Computed values

* MnCoB4 (Pmm2), Ru_Co center, site fraction 1/4: r2SCAN meta-GGA (remark: doubtful: it includes the strain energy of another functional's geometry) substitution energy -0.43 eV
* NbSe2 (niobium diselenide) (P6_3/mmc), two-dimensional crystal, 4 ML: rVV10 density of states within about 0.2 eV of the Fermi level 0.885 states/eV per atom
* Mg4Ag3Au (Im-3m): GGA-PBEsol energy of formation -0.34 eV/atom
* ZrNBr, S substituting for Br in a sheet, 25% S: GGA-PBEsol height between the outermost atoms 6.579 Å, mean distance from the doped site to its 6 nearest neighbours 2.874 Å, change in area per atom -1.168 %
* Al2SiO5 (Pnnm), neutral O interstitial, 32-atom cell, from the pure elements: MACE-MPA-0 (machine-learned potential) defect formation energy 1.99 eV
* In4N3Br3 (Cm): revPBE (remark: doubtful: the gap is so narrow that the bands may be crossed or inverted) calculated band gap 0.08 eV
* vacancy-ordered double perovskite cesium hexachloromolybdate(IV), Cl_i^{0} center, 36 atoms/cell: GGA-PBE (remark: doubtful) density of states within about 0.4 eV of the Fermi level 0.397 states/eV per atom, spin polarisation near the Fermi level 95.75 %
* Sb8SeSTe10 (P-1): PBE+D3(BJ) volume 30.3 Å³/atom
* WMo, (010) surface slab, around 9 Å thick, {110} surface in the parent cubic setting, substitutional Ta on the outermost Mo sites: GGA-PBE density of states within about 0.2 eV of the Fermi level 0.699 states/eV per atom
* Ga3Al2As4Sb (Cm), Sb_Ga^{0} center (site 1 of 3), vs. pure elements, 30 atoms/cell: MACE-MPA-0 (machine-learned potential) defect formation energy 1.58 eV
* YTe3 (Cmcm), sheet, 2 layers: rev-vdW-DF2 work function 4.93 eV
* NaSnS2 (R-3m), (11-20) face, 5.8 Å thick film: GGA-PBE work function 4.52 eV